First-principles data

Compound, Space group, Case, Functional, Remark, Result
Ti2RuCu, P4/mmm, (100) surface, r²SCAN, -, surface formation energy 2.16 J/m²
Ba₂Sc₈Ir₅Cu₃, "I4/mmm, No. 139", -, r²SCAN, -, heat of formation -0.70 eV per atom
Li2MgAl4Te8, P-4, -, r2SCAN+rVV10, -, volume 31.1 Å3/atom
dinickel germanide, "P4/nmm, No. 129", -, r²SCAN, -, formation energy with respect to competing phases 25 meV per atom; density of states at the Fermi energy 0.26 per eV per atom
(101̄0) Ba₃MgSi₂O₈ surface, "P3̄, No. 147", another cut, r²SCAN, -, surface formation energy 0.88 J/m²
La16PtIr15O48, P-1, -, r²SCAN, the magnetic order is undecided, maximum magnetic moment on an individual atom 0.39 Bohr magnetons; magnetisation μ0M 0.01 T; ferromagnetic stabilization energy relative to the lowest competing magnetic order -1 meV per magnetic atom
BaLa₁₂Mn₃Al₄S₂₈, "P3, No. 143", -, r²SCAN, the magnetic order is undecided, maximum magnetic moment on an individual atom 4.29 Bohr magnetons; magnetisation μ0M 0.05 T; ferromagnetic stabilization energy relative to the lowest competing magnetic order -73 meV per magnetic atom
Ta₂Ge₂C, "P3̄m1, No. 164", -, r²SCAN, -, magnetic moment per atom 0.00 μB per atom
(101̄1) TaNi₄Be surface, "R3m, No. 160", -, RPBE, -, RPBE-calculated hydrogen adsorption energy ΔE_H* -0.68 eV; RPBE-calculated nitrogen adsorption energy ΔE_N* -0.73 eV; ΔE_H* − ΔE_N* (RPBE) 0.05 eV
(202̄1) Al₅C₃N surface, "P6₃/mmc, No. 194", -, r²SCAN, may be polar, surface formation energy 2.03 J/m²
(001) Ti₁₀O₁₉ surface, "C2/m, No. 12", -, r²SCAN, -, surface formation energy 0.69 J/m²
(101) Cu₂TiO₃ surface, "P4/mmm, No. 123", -, r²SCAN, may be polar, surface formation energy 0.67 J/m²
Ca3Ga2As2S2, R-3m, neutral S vacancy, r2SCANh, -, change in total supercell magnetisation on introducing a vacancy 0.00 Bohr magnetons
KTi₄Ta₁₄Re₁₆Bi₄, "P4/mmm, No. 123", -, r²SCAN, -, volume 18.5 Å3/atom
Mn₃Co₂₀B₆, "Fm3̄m, No. 225", -, r²SCAN, -, density 8.21 g/cc; formation energy with respect to competing phases 45 meV per atom; E_coh per atom 4.98 eV per atom; density of states at the Fermi energy 0.72 per eV per atom
Pb2CrTaO6, R-3, -, r²SCAN, -, magnetic moment per atom 0.00 μB per atom
CaYGaGeO₆, "Pm, No. 6", -, r2SCAN+rVV10, -, calculated minimum direct band gap 4.19 eV
HfTi2Si6, Cmcm, (010) surface, r²SCAN, -, surface formation energy 1.77 J/m²
Ba₂WO₂N₂, "C2/m, No. 12", -, HSE, -, calculated minimum direct band gap 3.91 eV; calculated band gap including spin-orbit coupling 3.66 eV
CsSc₈Ge₂S₈, "P2/m, No. 10", -, r²SCAN, -, density 3.43 g/cc; formation energy with respect to competing phases 43 meV per atom; E_coh per atom 5.24 eV per atom; density of states at the Fermi energy 0.17 per eV per atom
(001) Mo₂O₅F₂ surface, "P1, No. 1", -, r2SCAN+U+rVV10, -, surface formation energy 0.17 J/m²
Ti₅O₇N₂, "C2/m, No. 12", -, r²SCAN, no self-trapped carrier was found, self-trapping energy EST for electrons 0.00 eV
scheelite-type YVO4, I41/a, (001) surface, r²SCAN, -, ionization potential (IP) 7.56 eV
(101̄2) niobium germanium carbide MAX phase surface, "P6₃/mmc, No. 194", -, r2SCAN+rVV10, -, WF 3.75 eV